Calculated properties

ordered Hf<sub>0.5</sub>Zr<sub>0.5</sub>O<sub>2</sub> (Pc), Mg–Y defect pair (MgHf–YHf), polar orthorhombic phase, Hf and Zr in alternate (001) planes, charge 0, spin 1/2, about C1 symmetry, nucleus: O with 2 Zr at 2.09 to 2.10 Å, 1 O at 2.17 Å and 1 Hf at 2.63 Å, with the most spin
functional: DFT-HSE06
remark: a lower, rearranged state exists
isotropic hyperfine parameter a for ¹⁷O: -46.3 MHz
axial component of the ¹⁷O hyperfine tensor, (A∥ − A<sub>iso</sub>)/2: -97.0 MHz
nuclear quadrupole coupling constant of ¹⁷O: -9.94 MHz
quadrupolar asymmetry parameter η<sub>Q</sub>: 0.19
spin density integrated over the atom's Voronoi cell: 0.614 electrons
integrated s spin density inside the atomic PAW sphere: 0.010 electrons

P3̅m1 HfS<sub>2</sub> with Nb at 1.7×10²¹ cm⁻³ on 11.1% of Hf sites, bulk layered crystal, periodic array of neutral dopants, at the undoped r2SCAN+rVV10 lattice, no spin-orbit coupling
functional: LAK on r2SCAN+rVV10 geometries
remark: not checked against measurements; its carriers are neither clearly free nor bound
valence-band shift ΔE<sub>v</sub> relative to the undoped crystal, aligned at the host cores: -0.014 eV
Bloch spectral weight of the VB edge: 100 %
percentage contribution of niobium to the valence band maximum (VBM): 0.1 %
minority-minus-majority spin splitting of the valence band maximum (VBM): -0.002 eV

C_O substitutional defect in the TiN(111)/m-HfO<sub>2</sub>(001)/TiN(111) heterostructure, 1.4 Å from the electrode's outer plane at interface 1, at a site bonded to 2 Hf + 1 Ti, 6.3×10¹³ per cm²
functional: DFT-PBEsol
remark: one site in one model; the defect moves or rebonds away from this site
electron transfer to the electrode from the defect (QTAIM/Bader), number of electrons: -0.67
atoms-in-molecules (AIM) net charge on the carbon atom: -1.90 e

the reaction SiCl4* → SiCl3* + Cl* on Si-terminated Mo3Si(110) precovered with 5.9 Si per nm², 1.35 nm² cell
functional: r2SCAN+rVV10//rev-vdW-DF2
remark: the same calculation in rev-vdW-DF2 missed its lab check on clean surfaces' barriers; the clean surface's value is doubtful; it binds differently on the clean surface
transition-state energy relative to that on the clean surface, both referenced to the gas phase: 0.91 eV